First-principles data

anatase TiO2, (112) film at +0.5% biaxial strain, space group C2/c / DFT (PBEsol) (remark: not checked against measurements) / frequency of the lowest optical mode at Γ in the 24-atom cell without LO-TO splitting: 70 1/cm / frequency of the highest zone-center optical mode (24 atoms per cell, no LO/TO splitting): 803 1/cm
Mg-substituted rutile TiO2 (16-f.u. supercell, 1 Mg_Ti, 1 oxygen vacancy), most stable ordering identified (Cm), optimized at zero stress / DFT (PBEsol) (remark: not checked against measurements) / frequency of the lowest optical mode at Γ in the 47-atom cell without LO-TO splitting: 56 1/cm / frequency of the highest zone-center optical mode (47 atoms per cell, no LO/TO splitting): 852 1/cm
perovskite SrTiO3 with 4 Ca for Sr in 8 formula units, one quasi-random cell, (001) film at +1% biaxial strain, space group Pm / DFT (PBEsol) (remark: not checked against measurements; for one orientation of the dopants) / frequency of the lowest optical mode at Γ in the 40-atom cell without LO-TO splitting: 36 1/cm / frequency of the highest zone-center optical mode (40 atoms per cell, no LO/TO splitting): 809 1/cm
anatase TiO2 supercell of 8 formula units with 4 Sc and 4 Ta substituting for Ti, lowest-energy configuration found, relaxed to zero stress, space group P2/c / DFT (PBEsol) (remark: not checked against measurements) / frequency of the lowest optical mode at Γ in the 24-atom cell without LO-TO splitting: 46 1/cm / frequency of the highest zone-center optical mode (24 atoms per cell, no LO/TO splitting): 826 1/cm
Mg-substituted CaTiO3 perovskite (1 Mg replacing Ti, 1 O vacancy, 8-f.u. cell), most favorable arrangement found, P1 symmetry, no external stress / DFT (PBEsol) (remark: not checked against measurements) / frequency of the lowest optical mode at Γ in the 39-atom cell without LO-TO splitting: 52 1/cm / frequency of the highest zone-center optical mode (39 atoms per cell, no LO/TO splitting): 870 1/cm
Al-substituted rutile TiO2 (16-f.u. supercell, 2 Al_Ti, 1 oxygen vacancy), film orientation: (001), biaxial strain: +2%, space group: Cm, configuration: lowest in energy found / DFT (PBEsol) (remark: not checked against measurements; the rutile cell can't hold a distortion that may lower it) / frequency of the lowest optical mode at Γ in the 47-atom cell without LO-TO splitting: 39 1/cm / frequency of the highest zone-center optical mode (47 atoms per cell, no LO/TO splitting): 865 1/cm
SrTiO3 (perovskite, 4 f.u. cell, 1 La in place of Sr, 1 Al in place of Ti), (110) film strained to lattice-match SrRuO3, minimum-energy configuration among those sampled, P1 space group / DFT (PBEsol) (remark: not checked against measurements; for one orientation of the dopants) / frequency of the lowest optical mode at Γ in the 20-atom cell without LO-TO splitting: 53 1/cm / frequency of the highest zone-center optical mode (20 atoms per cell, no LO/TO splitting): 796 1/cm
TiO2:Dy,F (rutile, 1 Dy_Ti + 1 F_O in 8 f.u.), most stable ordering identified (Cm), optimized at zero stress / DFT (PBEsol) (remark: not checked against measurements) / frequency of the lowest optical mode at Γ in the 24-atom cell without LO-TO splitting: 36 1/cm / frequency of the highest zone-center optical mode (24 atoms per cell, no LO/TO splitting): 808 1/cm
Sc-substituted rutile TiO2 (8-f.u. supercell, 2 Sc_Ti, 1 oxygen vacancy), (110) layer lattice-matched by strain to SnO2, lowest in energy of the arrangements tried, Cm space group / DFT (PBEsol) (remark: not checked against measurements; for one orientation of the dopants) / frequency of the lowest optical mode at Γ in the 23-atom cell without LO-TO splitting: 88 1/cm / frequency of the highest zone-center optical mode (23 atoms per cell, no LO/TO splitting): 788 1/cm
Sr-doped rutile TiO2 with 2 Sr replacing Ti and 2 O vacancies per 8 formula units, most favorable arrangement found, P1 symmetry, no external stress / DFT (PBEsol) (remark: not checked against measurements; the rutile cell is probably only metastable; the rutile cell is partly reconstructed; functionals give different forms of the rutile cell) / frequency of the lowest optical mode at Γ in the 22-atom cell without LO-TO splitting: 73 1/cm / frequency of the highest zone-center optical mode (22 atoms per cell, no LO/TO splitting): 845 1/cm
Ruddlesden-Popper Sr3Ti2O7 with 2 Al for Ti and 1 O vacancy in 2 formula units, lowest arrangement found, stress-free, space group Cmmm / DFT (PBEsol) (remark: not checked against measurements) / frequency of the lowest optical mode at Γ in the 23-atom cell without LO-TO splitting: 93 1/cm / frequency of the highest zone-center optical mode (23 atoms per cell, no LO/TO splitting): 785 1/cm
LaScO3 perovskite, (001)-oriented film under -3% biaxial strain, space group P21/m / DFT (PBEsol) (remark: not checked against measurements) / frequency of the lowest optical mode at Γ in the 20-atom cell without LO-TO splitting: 90 1/cm / frequency of the highest zone-center optical mode (20 atoms per cell, no LO/TO splitting): 704 1/cm
anatase TiO2 with 1 Al for Ti and 1 Sb for Ti in 8 formula units, lowest arrangement found, stress-free, space group P-42m / DFT (PBEsol) (remark: not checked against measurements) / frequency of the lowest optical mode at Γ in the 24-atom cell without LO-TO splitting: 70 1/cm / frequency of the highest zone-center optical mode (24 atoms per cell, no LO/TO splitting): 811 1/cm
Al-substituted rutile TiO2 (16-f.u. supercell, 2 Al_Ti, 1 oxygen vacancy), (110) layer lattice-matched by strain to RuO2, lowest in energy of the arrangements tried, Cm space group / DFT (PBEsol) (remark: not checked against measurements; the rutile cell can't hold a distortion that may lower it; for one orientation of the dopants) / frequency of the lowest optical mode at Γ in the 47-atom cell without LO-TO splitting: 57 1/cm / frequency of the highest zone-center optical mode (47 atoms per cell, no LO/TO splitting): 872 1/cm
anatase TiO2 supercell of 8 formula units with 1 Al and 1 P substituting for Ti, most favorable arrangement found, P1 symmetry, no external stress / DFT (PBEsol) (remark: not checked against measurements) / frequency of the lowest optical mode at Γ in the 24-atom cell without LO-TO splitting: 54 1/cm / frequency of the highest zone-center optical mode (24 atoms per cell, no LO/TO splitting): 1056 1/cm
TiO2:Sr,F (rutile, 1 Sr_Ti + 2 F_O in 16 f.u.), most favorable arrangement found, P1 symmetry, no external stress / DFT (PBEsol) (remark: not checked against measurements; the rutile cell can't hold a distortion that may lower it) / frequency of the lowest optical mode at Γ in the 48-atom cell without LO-TO splitting: 40 1/cm / frequency of the highest zone-center optical mode (48 atoms per cell, no LO/TO splitting): 840 1/cm